formula & symmetry & system & functional & remark & result \\
\hline
interstitial oxygen in amorphous indium gallium zinc oxide (In:Ga:Zn = 1:1:2) & - & charge 0, as a peroxide ion, with O bonded to Zn at 2.01 Å, In at 2.17 Å, and O bonded to Zn at 1.97 Å, In at 2.29 Å & r2SCAN & a learned potential made the glass & bond distance R_O–O 1.485 angstrom; ω$_{max}$ of the defect (harmonic, host fixed) 863 1/cm; average Bader charge of those O atoms -0.71 e \\
Gd,Ti-codoped polar orthorhombic (Pca2_1) HfO$_2$ with Gd on 12.5% and Ti on 6.25% of the cation sites and compensating vacancies on 3.12% of the O sites & - & relaxed lattice parameters and positions (zero stress), one Hf$_{26}$Gd$_4$Ti$_2$O$_{62}$ SQS, no configurational averaging & r2SCAN+rVV10 & not checked against measurements; the polar phase is strongly distorted & ⟨ε$_∞$⟩ 4.73 \\
bare (111) surface of Cu$_2$O & - & ordered monolayer of the carboxylic acid C13H23F3O2 (R-COOH → RCOO* + H*, R = 12,12,12-trifluorododecyl, H* on a surface anion), molecular coverage 2.15 nm⁻², 2 per periodic cell & BEEF-vdW on rev-vdW-DF2 geometries & this kind of calculation missed its lab check; such changes were mostly too negative; a non-stoichiometric surface may be more stable; protons moved, so the layer isn't quite the equation's product; includes a rearrangement of the surface & coating-induced vacuum level shift without band bending -0.49 eV \\
gas-phase EI fragmentation NiF$_3$ + e⁻ → [NiF$_2$]⁺ + F + 2e⁻ & - & - & ωB97M-V//ωB97X-D3(BJ) & not checked against measurements & thermodynamic energy threshold E$_{thr}$ at 0 K 14.08 eV \\
3C-SiC & F$\bar{4}$3m & H–H complex (H$_{\mathrm{i}}$–H$_{\mathrm{i}}$), global-minimum configuration found for each charge state & r2SCAN & not checked against measurements & V$_{rel}$ (q = 0) 8.5 Å^3; biaxial strain coefficient of the defect formation energy ((001) plane, tensile positive), lowest value over all orientations, charge state 0 -162 meV/%; (dE_f/dε_∥)_max over orientations, (001) biaxial strain, tension positive, q = 0 -162 meV/%; rate of change of the formation energy with uniaxial-stress tensile strain along [110], q = 0, lowest value over orientations -125 meV/%; strain derivative of the defect formation energy for uniaxial stress along [110] (tensile strain positive), charge state 0, maximum over defect orientations -47 meV/% \\
appearance of Pt⁺ from gas-phase PtH under electron impact (co-products: H + 2 e⁻) & - & - & PBE0-D3(BJ)//ωB97X-D3(BJ) & not checked against measurements & thermodynamic energy threshold E$_{thr}$ at 0 K 12.37 eV \\
bare molybdenum(110) & - & reaction Ru(EtCp)2 → Ru(EtCp)* + EtCp* (Ru(EtCp)2 = bis(ethylcyclopentadienyl)ruthenium) at a full inhibitor layer of butylphosphonic acid (bound by BuPO3H2 → PC4H10O3* + ½ H2; 5.9 per nm²), less one molecule per cell,, supercell area 1.54 nm², p$_{gas}$ = 10 Pa & transition-state theory on r2SCAN+rVV10 & not checked against measurements; a surface atom is drawn up, over an unknown barrier; from a constrained structure, not a true saddle; its electronic state is in doubt; the reference layer relaxed to a lower form; with estimated vibrations & log10(A / s⁻¹) for the reaction from the adsorbed state at 250 °C 12.9; log10[k(250 °C)/s⁻¹] for the adsorbed precursor state reacting -72.8 \\
a regular Si-O bond near the interface of amorphous La2O3 on amorphous SiO2 & - & 2.7 Å into the amorphous SiO2 from interface 1, total charge 0, reaction: Si-O + H2O → Si-OH + H-O & r2SCAN+rVV10 & one path at one site in one model; more than one step, with one saddle converged; not checked against measurements & relative energy of the transition state (zero: separated neutral site and H$_2$O gas molecule) 0.50 eV \\
AlMe3 adsorbed on Si(100)-(2×1), with one Cl on each dimer atom & - & coverage 0.85 per nm², intact & RPBE-D3//r2SCAN+rVV10 & not checked against measurements; counts from the monomer, though the vapour can be largely dimers; at best metastable, as a reacted form is lower in r2SCAN+rVV10 & adsorption energy (negative if bound) -0.31 eV \\
zero-bias MIM junction of FE ZrO$_2$(001) (Pca2_1) with Re(0001) on both sides & - & 8 cation planes thick, hcp Re strained to fit the film, abrupt single-domain model, polarization counted from cubic fluorite, planes counted from the interface that the polarization points away from & r2SCAN+rVV10 & not checked against measurements; the electrode is strained by up to 6.0% & g(E$_F$) for cation layer 1 0.14 per eV per cation; g(E$_F$) for cation layer 2 0.0079 per eV per cation; g(E$_F$) for cation layer 3 0.00042 per eV per cation; g(E$_F$) for cation layer 4 3.9e-05 per eV per cation; g(E$_F$) for cation layer 5 3.9e-05 per eV per cation; g(E$_F$) for cation layer 6 0.00044 per eV per cation \\
hydroxylated monoclinic HfO2(-111), with 2.3 terminal OH and 2.3 bridging OH per nm² & - & surface Hf atom (bonded to 6 O, and to S of the adsorbate; 1.8 Å below the adsorbate-free surface's top heavy atom) beside intact adsorbed HexSH, coverage 0.76 per nm² & PBEsol ΔSCF on r2SCAN+rVV10 geometries & its lab check passed, but had no case like this; less sure for a transition metal in a compound & binding energy offset of the hafnium 4f7/2 photoemission peak from the substrate's own peak 0.06 eV \\
the reaction Al(CH3CH(CH2)CH3)Cl* → AlCl* + CH3CH(CH2)CH3* on Al/Co-terminated CoAl(110) & - & - & harmonic transition-state theory on optB88-vdW//rev-vdW-DF2 & the same calculation in rev-vdW-DF2 missed its lab check on barriers & log10 k$_f$(200 °C) in s⁻¹ 7.1; log10 k$_f$(300 °C) in s⁻¹ 8.0; log10 k$_f$(400 °C) in s⁻¹ 8.6; lg(k$_{rev}$/s⁻¹) at 300 °C, site-normalised, unit coverages 7.0 \\
amorphous In-Ga-Zn oxide (In:Ga:Zn = 4:2:3) & - & O atom (bonded to 1 In, 1 Ga and 1 Zn; 2.92 Å from the defect) at an O vacancy holding one H (charge -1; as H on metal; the missing O was bonded to 1 In, 1 Ga and 2 Zn; nearest metals Ga at 1.7 Å, Zn at 2.1 Å, In at 2.5 Å, Zn at 2.9 Å and Zn at 3.5 Å) & HSE06 on r2SCAN geometries & such values missed their lab check; a learned potential made the glass; it may ionize in a larger cell; metals trap two of the electrons, and in HSE06 such forms are almost never as stable as charge +1 & ¹⁷O quadrupolar coupling constant C_Q 5.28 MHz \\
the reaction AlH(CH2CHCH2)* → Al(CH2CHCH2)* + H* on Al/Rh-terminated RhAl(110) & - & - & optB88-vdW//rev-vdW-DF2 & the same calculation in rev-vdW-DF2 missed its lab check & activation barrier relative to the adsorbed reactant 0.03 eV \\
rocksalt SnSb & - & r2SCAN lattice parameters and atomic positions & r2SCAN & without dispersion, so weakly bound layers or chains may lie too far apart & Sharvin conductance per unit area through the (001) plane 0.665 ×10¹⁵ S/m²; Sharvin conductance per unit area through the (110) plane 0.766 ×10¹⁵ S/m²; Sharvin conductance per unit area through the (111) plane 0.820 ×10¹⁵ S/m² \\
polar orthorhombic (Pca21) Hf$_{0.5}$Zr$_{0.5}$O$_2$ with Sn on 12.5% of the cation sites & - & fully relaxed, one Hf$_{14}$Zr$_{14}$Sn$_4$O$_{64}$ SQS, uniform shift-across (SA) switching path through Pbcm, O passing through the cation planes & r2SCAN+rVV10 & this method missed its lab check; real films switch at far lower fields & E$_c$,int from the path's maximum slope, forward direction 14.7 MV/cm; backward intrinsic coercive field (maximum-slope estimate from the switching path) 14.7 MV/cm \\
HCl adsorbed on the Rh(111) surface precovered with 7.0 × 10^14 Cl atoms/cm² & - & 1.01 nm² of surface per periodic cell & optB88-vdW//rev-vdW-DF2 & the same calculation in rev-vdW-DF2 missed its lab check on clean surfaces & adsorption energy E$_{ads}$ (negative = bound) -0.29 eV \\
AlSb & - & Si replacing Sb, q = -1, defect density 1×10²⁰ cm⁻³, without phonon-carrier scattering & r2SCAN + T-matrix and Boltzmann transport & this method missed its lab check on dopants that give free carriers; the defect's scattering is probably a little low & mean phonon-defect scattering rate τ⁻¹ at a frequency of 0.5 THz 0.040 ns⁻¹; mean phonon-defect scattering rate τ⁻¹ at a frequency of 1 THz 0.70 ns⁻¹; mean phonon-defect scattering rate τ⁻¹ at a frequency of 1.5 THz 4.6 ns⁻¹; mean phonon-defect scattering rate τ⁻¹ at a frequency of 2 THz 18 ns⁻¹; mean phonon-defect scattering rate τ⁻¹ at a frequency of 3 THz 77 ns⁻¹ \\
initially bare InP(110), after adsorbing 8.2 HBr per nm² & - & reaction HBr(g) → HBr(surface, split or whole), 1.47 nm² cell & r2SCAN+rVV10 & this method missed its lab check on metals; a rebuilt layer, which a real surface needn't reach & integral reaction energy at this coverage, averaged from zero coverage -1.39 eV; average ΔE of reaction over the coverage range from 6.1 per nm² to the present coverage -1.01 eV \\
neutral S atom interacting with a neutral Rh atom in vacuum & - & pair energy minus the sum of the isolated-atom energies, lowest state found & scalar-relativistic r2SCAN & not checked against measurements & interaction energy at a separation of 2 Å -3.880 eV \\
HfZrO4 & P21 & As on O's site, an ordered alloy, on the 2a site with 2 Zr + 1 Hf + 1 O neighbours at a mean 2.21 Å & r2SCAN & - & local magnetic moment on the As atom in charge state 0, within its PAW sphere 0.35 μ_B \\
isolated slab with 6 metal-atom layers built from bulk P42/nmc ZrO$_2$ in the (001) orientation & - & orientation given for a 3.6 × 3.6 × 5.2 Å bulk cell, uncapped film at its equilibrium in-plane lattice constants, areas referred to the as-cut film & PBEsol on r2SCAN+rVV10 geometries & not checked against measurements; the film left that phase as it relaxed, and what it became depends on the search & slab energy in excess of the bulk crystal divided by the total area of both surfaces 0.937 J/m^2; energy above the bulk monoclinic (P21/c) polymorph 330.6 meV per cation; abs(E$_{vac}$(top face) − E$_{vac}$(bottom face)) 0.00 eV \\
aqueous acid–base equilibrium [Ni(C$_2$O$_4$)(H$_2$O)$_4$] ⇌ H⁺ + [Ni(C$_2$O$_4$)(OH)(H$_2$O)$_3$]⁻ & - & ligand, in any protonation state: oxalate & ωB97M-V/SMD//B3LYP-D4 with no outer waters and a literature proton hydration energy & this method missed its lab check; the method's mean absolute error on like measurements is 4.1 log units & acid dissociation exponent at 25 °C 11.6; standard Gibbs energy of reaction (Δ$_r$G°) at 25 °C 66.1 kJ/mol \\
native oxide of molybdenum, modeled as amorphous MoO$_3$ with 4.1 OH per nm² & - & reaction Ru(C6H6)(chd) → Ru(C6H6)* + chd (Ru(C6H6)(chd) = (benzene)(1,3-cyclohexadiene)ruthenium), supercell area 1.46 nm², p$_{gas}$ = 10 Pa & transition-state theory on HSE06-D3(BJ)//r2SCAN+rVV10 & r2SCAN+rVV10 missed its lab check on sticking probabilities; a lower path may exist; an upper limit; from a constrained structure, not a true saddle; one patch of a glass that a learned potential made; with estimated vibrations & log10(r$_{net}$ / s⁻¹) per site at 150 °C, competing reactions neglected -9.6; log10(r$_{net}$ / s⁻¹) per site at 250 °C, competing reactions neglected -5.7; log10(r$_{net}$ / s⁻¹) per site at 350 °C, competing reactions neglected -4.8; log10(r$_{net}$ / s⁻¹) per site at 450 °C, competing reactions neglected -4.4 \\